{"compound": "BaCaSi(1 0 0) surface", "space_group": "Pnma", "system": "film thickness 16.9 Å", "method": "DFT-r2SCAN", "electron affinity χ [eV]": 3.59}